DFT results

* reaction Ru(acac)2(CO)2* → Ru(acac)2(CO)* + CO* on Ru/Si-terminated CsCl-type RuSi(110), acac: acetylacetonate: harmonic transition-state theory on rev-vdW-DF2 (remark: this method missed its lab check on barriers) log₁₀ of the forward rate constant kf (s⁻¹) at 400 °C 10.6
* ZrO2, tetragonal, S.G. P42/nmc, cation sites 6.25% Ca and 12.5% Nb, stress-free, Zr26Nb4Ca2O64 SQS supercell, one configuration: r2SCAN+rVV10 (remark: not checked against measurements) theoretical VBM–CBM gap (counting any defect levels) 3.54 eV